Computed values

According to r2SCAN, orthorhombic Ag₅Cu₄ (space group Fmmm, no. 69) has a volume of 15 Å3/atom. According to r2SCAN, tetragonal ZrV₄Ru₅ (space group P4/mmm, no. 123) has a volume of 14 Å3/atom. According to PET-OMAD-S+D3(BJ) (machine-learned potential), Cs4BaSrCd2As4 (space group I-42m) has an enthalpy of formation of -0.6 eV/atom. According to BEEF-vdW, tetragonal Ca₂LaZn₃ (space group P4/mmm, no. 123) (remark: doubtful: it includes the strain energy of another functional's geometry) has an enthalpy of formation of -0.3 eV/atom. At the PET-OMAD-S (machine-learned potential) level, monoclinic Nb₂ZrVB₃ (space group Cm, no. 8) shows a K_0 of 167 GPa. At the HSE06+D3 level, an atomically thin sheet of monoclinic Bi₂Sb₄STe₈ (space group Cm, no. 8) (1 monolayer) shows an electron affinity (EA) of 4.3 eV. At the PBEsol level, substitutional copper on the ruthenium site (Cu_Ru) (next to 1 Hf and 7 Sc) in trigonal Sc₂HfRu₃ (space group P3̄m1, no. 164) (1 of 18 replaced) shows a D(E) averaged from about 0.4 eV below to about 0.4 eV above E_F of 0.573 states/eV per atom. According to PET-OMat-S (machine-learned potential), a neutral nitrogen vacancy (V_N) (site 3 of 4) in trigonal In₆GaAlN₈ (space group P3m1, no. 156) (32-atom host supercell, chemical potentials taken from the elemental phases) has a defect formation energy of 1.3 eV. According to WC, a film, in (010) orientation, of TiSi (~8 Å thick, outermost Ti replaced by Ta) has a D(E) averaged from about 0.2 eV below to about 0.2 eV above E_F of 0.708 states/eV per atom. According to LDA, the (112̄0) face of trigonal NiAuSnSb (space group P3m1, no. 156) (film thickness 6.2 Å) has a D(E) averaged from about 0.2 eV below to about 0.2 eV above E_F of 0.711 states/eV per atom. According to r2SCAN, the (001) face of orthorhombic La₃PSe₂ (space group Immm, no. 71) (film thickness 19.2 Å) has a vacuum work function of 2.4 eV. At the PBEsol level, a zirconium substitutional (Zr_Fe) in hcp Fe (1 of 36 replaced) (remark: doubtful) shows an energy of substitution of 1.5 eV. At the LDA level, substitutional silicon on the aluminum site (Si_Al) in tetragonal Al₂Te₃ (space group I4₁md, no. 109) (1 of 12 replaced) (remark: doubtful) shows a total spin moment per cell of 0.290 Bohr magnetons and a maximum spin magnetic moment on a single atom of 0.041 Bohr magnetons. At the M06-2X level, monoclinic Mg₃Hf₂ZrN₆ (space group C2/m, no. 12) shows a calculated energy gap of 4.9 eV. According to PBEsol, Hf4TaMo3Ge4 (space group Pm) has a volume of 17 Å3/atom. At the TASK level, the (101̄1) face of rhombohedral GaSb (space group R3̄m, no. 166) (film thickness 11.1 Å) shows a calculated energy gap of 0.0 eV. When bulk GaSb (zincblende, F-43m) is measured, the band gap is 0.75 eV (300 K).